Calculated properties

GeSi3 (P-4m2), interstitial P, an ordered alloy / DD-RSH-CAM (remark: a lower state may be missing; a charge may not be stable; this method missed its lab check) / trap level Et − Ev (+/0) 0.44 eV / donor ionization energy (+/0) 0.45 eV / acceptor ionization energy (0/−) 0.51 eV / trap depth Ec − Et (0/−) 0.38 eV
diamond cubic Si (Fd-3m), interstitial Y, in its lowest form at each charge / r2SCAN meta-GGA (remark: the spin is unsure) / trap level Et − Ev (2+/+) 0.33 eV / pressure derivative of the (+2/+1) level position above the valence-band maximum -15 meV/GPa / rate of change with pressure of EC − ET for the (+2/+1) level -2 meV/GPa